## Pb2HfNbO6 (P4/mmm, #123), biaxial ε∥ = +2.4%, (110) plane
DFT-PBEsol results
a: 5.790 angstrom
c: 4.173 angstrom
ρ_calc: 9.287 g/cc
average nearest-neighbor distance: 2.203 angstrom
shortest bond length from Hf to its first coordination sphere: 2.046 angstrom
longest center-to-vertex distance in the Hf coordination polyhedron: 2.113 angstrom

## SnGeSi (Imm2, #44), biaxial ε∥ = +0.8%, (100) plane
DFT-PBE results
DOS near EF (about ±0.2 eV): 0.089 states/eV per atom
E_strained − E_unstrained: 1.247 meV atom⁻¹
average in-plane stress (σxx + σyy)/2 (tensile > 0): 0.920 GPa